Simulation summary

formula; space group; case; functional; result
C15 Zn2Mg; Fd-3m, cubic; biaxially strained by -1% in the (001) plane; r2SCAN; "density of states within about 0.2 eV of the Fermi level 0.212 states/eV per atom; energy relative to the unstrained cell 1.896 meV/atom; mean in-plane stress, positive in tension -1.731 GPa"
C16 NiZr2; I4/mcm, tetragonal; -; TPSS; density of states within about 0.2 eV of the Fermi level 1.078 states/eV per atom